Calculated properties

formula, case, method, remark, result
a-Ga-Zn-O (cation ratio Ga:Zn = 1:1), "O atom (bonded to 1 Ga and 2 Zn; to 2 Ga and 1 Zn without the defect; 3.07 Å from the defect) at an O vacancy (charge 0; the missing O was bonded to 2 Ga and 1 Zn; nearest metals Ga at 1.5 Å, Ga at 1.7 Å, Ga at 3.5 Å, Ga at 3.6 Å and Zn at 3.6 Å)", LAK on r2SCAN geometries, such values missed their lab check; a learned potential made the glass; includes a lasting rearrangement of the glass, quadrupole coupling C_Q of ¹⁷O -3.37 MHz
a-InGaZnO (In:Ga:Zn = 1:4:1), "O atom (bonded to 1 In and 2 Ga; 3.83 Å from the defect) at interstitial H (charge -1; as H on metal; nearest metals Ga at 1.6 Å, Ga at 2.1 Å, In at 3.1 Å, Ga at 3.3 Å and Ga at 3.4 Å)", LAK on r2SCAN geometries, such values missed their lab check; a learned potential made the glass; usually not the lowest form at this charge; includes a lasting rearrangement of the glass, quadrupole coupling C_Q of ¹⁷O 5.74 MHz
amorphous Ga-Zn oxide (Ga:Zn = 1:5), "O atom (bonded to 2 Ga and 1 Zn; 1.56 Å from the defect) at an O vacancy (charge +2; the missing O was bonded to 1 Ga and 3 Zn; nearest metals Zn at 2.0 Å, Zn at 2.4 Å, Zn at 2.6 Å, Ga at 2.6 Å and Zn at 3.0 Å)", LAK on r2SCAN geometries, such values missed their lab check; a learned potential made the glass, quadrupole coupling C_Q of ¹⁷O 4.48 MHz
a-InGaZnO (In:Ga:Zn = 2:1:3), "O atom (bonded to 1 In and 3 Zn; 3.35 Å from the defect) at an O vacancy with one H 3.6 Å away (charge -1; as H on metal; the missing O was bonded to 1 In, 2 Ga and 1 Zn; the metals nearest to the vacant site are Ga at 1.3 Å, In at 1.7 Å, Zn at 2.7 Å, Ga at 3.1 Å and Zn at 3.3 Å)", LAK on r2SCAN geometries, "such values missed their lab check; a learned potential made the glass; metals trap two of the electrons, and in HSE06 such forms are almost never as stable as charge +1", quadrupole coupling C_Q of ¹⁷O -3.13 MHz
amorphous In-Zn oxide (In:Zn = 1:2), "O atom (bonded to 3 In and 1 Zn; 3.86 Å from the defect) at interstitial H (charge -1; as H on metal; nearest metals Zn at 1.9 Å, In at 1.9 Å, Zn at 1.9 Å, Zn at 3.2 Å and Zn at 3.2 Å)", HSE06 on r2SCAN geometries, such values missed their lab check; a learned potential made the glass; usually not the lowest form at this charge; includes a lasting rearrangement of the glass, quadrupole coupling C_Q of ¹⁷O 1.38 MHz
amorphous InGaZnO4 (cooled at 3 K/ps), "O atom (bonded to 1 In, 1 Ga and 2 Zn; 2.79 Å from the defect) at an O vacancy holding one H (charge -1; as H on metal; the missing O was bonded to 1 In, 1 Ga and 1 Zn; nearest metals Zn at 1.7 Å, In at 2.0 Å, Ga at 2.6 Å, Ga at 3.4 Å and Ga at 3.6 Å)", LAK on r2SCAN geometries, "such values missed their lab check; a learned potential made the glass; metals trap two of the electrons, and in HSE06 such forms are almost never as stable as charge +1", quadrupole coupling C_Q of ¹⁷O 1.55 MHz
a-In-Ga-O (cation ratio In:Ga = 1:5), "O atom (bonded to 3 Ga at 1.83 to 2.00 Å), pristine structure from quench run 6", HSE06 on r2SCAN geometries, such values missed their lab check; a learned potential made the glass, quadrupole coupling C_Q of ¹⁷O 6.17 MHz
a-InGaZnO (In:Ga:Zn = 1:2:1), "O atom (bonded to 1 In, 2 Ga and 1 Zn; to 2 Ga and 1 Zn without the defect; 2.49 Å from the defect) at interstitial H (charge -1; as H on metal; nearest metals In at 1.7 Å, Ga at 1.8 Å, Ga at 2.5 Å, Zn at 3.1 Å and Ga at 3.4 Å)", HSE06 on r2SCAN geometries, such values missed their lab check; a learned potential made the glass; usually not the lowest form at this charge; includes a lasting rearrangement of the glass, quadrupole coupling C_Q of ¹⁷O -4.78 MHz
a-In-Zn-O (cation ratio In:Zn = 1:5), "O atom (bonded to 2 In and 2 Zn; 3.03 Å from the defect) at interstitial H (charge -1; as a hydroxyl; nearest metals Zn at 2.3 Å, Zn at 2.3 Å, Zn at 2.5 Å, Zn at 2.5 Å and In at 2.6 Å)", LAK on r2SCAN geometries, "such values missed their lab check; a learned potential made the glass; it may ionize in a larger cell; metals trap two of the electrons, and in HSE06 such forms are almost never as stable as charge +1; the sign means little, as η is near 1", quadrupole coupling C_Q of ¹⁷O -1.44 MHz
amorphous Ga-Zn oxide (Ga:Zn = 2:1), "O atom (bonded to 2 Ga and 1 Zn; 3.49 Å from the defect) at interstitial H (charge -1; as H on metal; nearest metals Ga at 1.6 Å, Ga at 2.5 Å, Zn at 2.6 Å, Ga at 2.9 Å and Ga at 3.1 Å)", LAK on r2SCAN geometries, such values missed their lab check; a learned potential made the glass; usually not the lowest form at this charge, quadrupole coupling C_Q of ¹⁷O 5.14 MHz
a-In-Ga-O (cation ratio In:Ga = 1:2), "O atom (bonded to 2 In and 1 Ga; 3.92 Å from the defect) at interstitial H (charge +1; as a hydroxyl; nearest metals Ga at 2.3 Å, Ga at 2.4 Å, In at 2.5 Å, Ga at 3.0 Å and In at 3.0 Å)", r²SCAN, "such values missed their lab check; a learned potential made the glass; the sign means little, as η is near 1", quadrupole coupling C_Q of ¹⁷O 4.14 MHz; field-gradient asymmetry η 0.94
a-In-Zn-O (cation ratio In:Zn = 2:1), "O atom (bonded to 1 In and 2 Zn; to 2 In and 2 Zn without the defect; 3.39 Å from the defect) at an O vacancy holding two H (charge +2; as one H on metal and a hydroxyl; the missing O was bonded to 1 In and 2 Zn; nearest metals Zn at 1.7 Å, In at 2.1 Å, Zn at 2.5 Å, In at 3.4 Å and In at 3.5 Å)", r²SCAN, such values missed their lab check; a learned potential made the glass, quadrupole coupling C_Q of ¹⁷O 4.70 MHz; field-gradient asymmetry η 0.80
a-In-Ga-O (cation ratio In:Ga = 2:1), "O atom (bonded to 3 In and 1 Ga; 3.20 Å from the defect) at interstitial H (charge -1; as H on metal; nearest metals In at 2.0 Å, In at 2.0 Å, Ga at 3.0 Å, Ga at 3.2 Å and In at 3.5 Å)", r²SCAN, such values missed their lab check; a learned potential made the glass; usually not the lowest form at this charge; includes a lasting rearrangement of the glass, quadrupole coupling C_Q of ¹⁷O 2.29 MHz; field-gradient asymmetry η 0.56
amorphous In-Ga-Zn oxide (In:Ga:Zn = 3:2:1), "O atom (bonded to 1 In, 1 Ga and 1 Zn; 3.02 Å from the defect) at an O vacancy holding one H (charge -1; as H on metal; the missing O was bonded to 2 In, 1 Ga and 1 Zn; nearest metals Ga at 1.6 Å, In at 2.1 Å, In at 2.2 Å, Zn at 2.9 Å and Zn at 3.0 Å)", HSE06 on r2SCAN geometries, "such values missed their lab check; a learned potential made the glass; it may ionize in a larger cell; metals trap two of the electrons, and in HSE06 such forms are almost never as stable as charge +1", quadrupole coupling C_Q of ¹⁷O 4.47 MHz
a-InGaZnO (In:Ga:Zn = 5:1:6), "O atom (bonded to 1 In and 3 Zn at 1.98 to 2.19 Å), pristine structure from quench run 6", HSE06 on r2SCAN geometries, such values missed their lab check; a learned potential made the glass, quadrupole coupling C_Q of ¹⁷O 2.86 MHz
a-In-Zn-O (cation ratio In:Zn = 1:3), "O atom (bonded to 4 Zn; 2.65 Å from the defect) at an O vacancy with one H 3.9 Å away (charge -1; as H on metal; the missing O was bonded to 1 In and 3 Zn; the metals nearest to the vacant site are Zn at 1.5 Å, Zn at 1.7 Å, Zn at 1.8 Å, Zn at 2.6 Å and Zn at 2.9 Å)", HSE06 on r2SCAN geometries, "such values missed their lab check; a learned potential made the glass; metals trap two of the electrons, and in HSE06 such forms are almost never as stable as charge +1", quadrupole coupling C_Q of ¹⁷O 4.15 MHz